Simulation summary

Crystal	Space group	System	Theory	Remark	Net magnetic moment [μB/atom]
RuCo2Ni2Al5	Amm2	(010) surface, 4.0 Å film	DFT-PBEsol	-	0.22
FeNi5(0 1 0)	Cmmm, no. 65	20.8 Å slab	HSEsol	-	1.25
MnIr5(0 1 0)	Cmmm, no. 65	22.7 Å slab	rMS-RPBEl	-	0.35
FePd3Cu(0 0 1)	Cmcm, no. 63	3.9 Å slab	DFT (LDA)	-	0.85
Pd5Ni2(1 0 0)	I4/mmm, no. 139	4.0 Å slab	DFT-r2SCAN	-	0.54
WVO4	Pmn21	(010) surface, 9.4 Å film	DFT-r2SCAN	doubtful: the k-mesh, or the interpolation on it, may be too coarse	0.25
IrNiO4	-	thin (010)-oriented layer, ~12 Å slab cut parallel to {110} of the tetragonal parent structure, with S occupying the outermost O sites	DFT-PBEsol	-	0.10
HfVS2Se2	-	atomically thin sheet	rVV10	-	0.18